Computed values

V2Fe2BaO8 [P1]
functional: DFT (r2SCAN)
net moment: 0.61 μB/atom

NiBr2 [P-3m1]
functional: LDA (VWN)
net moment: 0.66 μB/atom

Pr3GaC [Pm-3m]
functional: PBE+D4+U
net moment: 1.27 μB/atom

VHfTe4, 2D sheet
functional: DFT (LDA)
net moment: 0.23 μB/atom

Al2Ni3 [P4/mmm], +2.25% biaxial strain in the (001) plane
functional: DFT (r2SCAN)
net moment: 0.07 μB/atom

CuCo3Li2B [Fd-3m]
functional: DFT (PBE)
net moment: 0.36 μB/atom

Ni2CuAs [P-3c1]
functional: DFT (PBE)
net moment: 0.00 μB/atom

ZrCrN2 [P4/mmm], on the lattice of ZrTiN2
functional: DFT (r2SCAN)
net moment: 0.79 μB/atom

ordered Mg0.5Zn0.5CuO2 [Pm]
functional: DFT (PBEsol)
net moment: 0.07 μB/atom

Pd3Co [P4/mmm]
functional: DFT (PBEsol)
net moment: 0.72 μB/atom
experimental value: Pd3Co (phase not stated): saturation moment per atom 0.85 μB (extrapolated to 0 K and infinite field, magnetic induction)

MnO2 [P4_2nm], at 12 GPa
functional: DFT (LDA)
net moment: 0.00 μB/atom

Fe2Ni2Co [I4/mmm], on the lattice of CoNi2Al2
functional: revPBE
net moment: 1.74 μB/atom

NiKRbF5 [Cmcm]
functional: PBE+U
net moment: 0.12 μB/atom

MnCrB4 [Pmmm], on the lattice of NbMnB4
functional: DFT (PBE)
net moment: 0.28 μB/atom

MnCdB4H16 [Cmm2], on the lattice of MgCdB4H16
functional: hybrid DFT (HSE06)
net moment: 0.23 μB/atom

ordered Ta0.5Nb0.5Co2 [P-6m2], +2.4% biaxial strain in the (0001) plane
functional: DFT (PBEsol)
remark: doubtful
net moment: 0.41 μB/atom